| Crystal | Space group | Case | Functional | Formation energy [eV] |
|---|---|---|---|---|
| Ta3Si5C8 | Pm, No. 6 | neutral Si vacancy (site 4 of 5), 32-atom cell, from the pure elements | r²SCAN | 1.52 |